With hybrid DFT (HSE06), we obtain for an O vacancy near the interface of amorphous HfO2 on amorphous In2O3 (0.6 Å into the amorphous In2O3 from interface 1) (remark: one site in one model; one charge is only metastable; the glass itself may hold the carrier; includes a wider rearrangement of the stack; a lower structure may be missing; this method missed its lab check) a transition level above valence band of amorphous In2O3 (+2/0) of 2.83 eV.